Computed values

| compound | space group | case | theory | result |
|---|---|---|---|---|
| NiFeTh3N5(100) surface | #12 | - | r2SCAN+rVV10 | E_surf 1.61 J m⁻² |
| CrB6O12 | #148 | double counting: following, kelvin: 600 | r2SCAN+DMFT at 600 K, paramagnetic | PM-state E_gap (DMFT) 1.6 eV; maximum persistent local moment μ_loc (one Cartesian component, paramagnetic DMFT) 0.08 μB; maximum instantaneous local moment along a single axis (DMFT) 1.70 μB |